AuAl8 (I4/mmm) by MACE-MPA-0 (machine-learned potential) (remark: without LO-TO splitting) -> top optical phonon 271 cm⁻¹
Au3PSe4 (Pmn21) by PET-OMAD-S (machine-learned potential) -> energy of formation 0.1 eV per atom
C9H7P3 (P-1), -1% biaxial strain in the (001) plane by HSE06+D3 -> calculated band gap 1.9 eV
InAl3NSb3 (R3m) by LAK (remark: doubtful: it includes the strain energy of another functional's geometry) -> energy of formation -0.1 eV per atom
Sr2MgBr6 (C2/m) by PET-MAD-S 1.6+D3(BJ) (machine-learned potential) -> lowest optical phonon at the zone centre (negative if imaginary) 41.23 cm⁻¹
Pd4Cu3Ge (I4/mmm), +2.4% biaxial strain in the (001) plane by r2SCAN-L -> density of states within about 0.2 eV of the Fermi level 0.330 states/eV per atom
CO2 (Cmce) by rVV10 -> energy of formation -1.4 eV per atom
Cd2Pb (Fm-3m) by vdW-DF-cx -> density of states within about 0.2 eV of the Fermi level 0.307 states/eV per atom, mean Fermi velocity 9.865 10⁵ m/s, elastic constant C11 40.78 GPa, elastic constant C12 42.54 GPa, elastic constant C44 0.32 GPa
CuInTe2 (Pm) by r2SCAN+D3(BJ) -> lowest optical phonon at the zone centre (negative if imaginary) 16.98 cm⁻¹
RbLiCuAs (P21/m), +1% biaxial strain in the (001) plane by HSE06 -> lattice constant a 6.395 Å, lattice constant b 5.027 Å, lattice constant c 6.555 Å, density 3.647 g/cm³, mean distance to the nearest neighbour 2.678 Å, shortest distance from Rb to its first shell of neighbours 3.394 Å
HgScAu (P-62m) by PET-OMat-S (machine-learned potential) -> energy of formation -0.5 eV per atom
TaAg5 (P-62m) by EAM (force field) -> elastic constant C44 17.48 GPa, Poisson's ratio (Hill average) 0.402, longitudinal speed of sound in a polycrystal 3.328 km/s, transverse speed of sound in a polycrystal 1.348 km/s, elastic Debye temperature 175.6 K